With GGA-PBEsol, we obtain for calcite-type ScBO3 (strained +3.6% in shear between [0001] and [1-100]) a strain energy of 3.120 meV/atom and a shear stress τ of 2.746 GPa.

Calculations on cubic SrTiO3 (Pm-3m, cubic) (uniaxially strained by +2% along [110]) with GGA-PBEsol yield a strain energy of 3.944 meV/atom and a uniaxial stress (+ tensile, − compressive) of 5.553 GPa.

Calculations on InAlSb2 (P-4m2) (-2.25% biaxial strain in the (001) plane, other dimensions held) with TPSS yield a strain energy of 11.88 meV/atom and a mean biaxial stress (tension positive) of -2.555 GPa.

Calculations on monoclinic In6 Se7 (P2_1/m, monoclinic) ((100) in-plane biaxial strain of -2.25%, no out-of-plane cell relaxation) with GGA-PBEsol yield a strain energy of 8.177 meV/atom and a mean biaxial stress (tension positive) of -2.396 GPa.

Calculations on orthorhombic Cu1 Ni1 (Pmmn, orthorhombic) (ε_biax = +0.75% in the (001) plane) with MEAM (force field) yield a strain energy of 1.163 meV/atom and a mean biaxial stress (tension positive) of 2.132 GPa.

Calculations on CdZnSSe (Pmm2) (+1.5% biaxial strain in the (100) plane) with Stillinger-Weber (force field) yield a strain energy of 4.144 meV/atom and a mean biaxial stress (tension positive) of 1.841 GPa.

With PET-MAD-S 1.6 (machine-learned potential), we obtain for tetragonal ordered Sn0.5Si0.5C (P-4m2, tetragonal) (uniaxially strained by -0.8% along [100]) a strain energy of 0.932 meV/atom and a uniaxial stress (+ tensile, − compressive) of -2.813 GPa.

With PET-MAD-S 1.6 (machine-learned potential), we obtain for W6ZnSiSe6 (P-6) (+1.5% uniaxial strain along [0001]) a strain energy of 2.956 meV/atom and a uniaxial stress (+ tensile, − compressive) of 3.291 GPa.